Compound; Symmetry; Case; Functional; Result
Co₂Pt₂Ni₅ (100) surface; C2/m; 10.2 Å film; DFT (r2SCAN); work function Φ 4.5 eV
Ti3Ni4; R-3; La substituting for Ti, 1 in 12; DFT (r2SCAN); N(E) within ~0.4 eV of EF 0.720 states/eV per atom